Computed values

[HSE06+D3(BJ)] O vacancy with added H and OH near the interface of amorphous SiO2 on monolayer MoS2, at a depth of 1.8 Å in amorphous SiO2 from interface 1 (remark: one site in one model; a lower structure may be missing; not checked against measurements): passivation reaction energy (negative if exothermic) exchanging atoms with H2 molecules and O2 molecules (Fermi level at mid-gap of monolayer MoS2) = -5.45 eV, passivation reaction energy (negative if exothermic) from H2O (Fermi level at mid-gap of monolayer MoS2) = -2.83 eV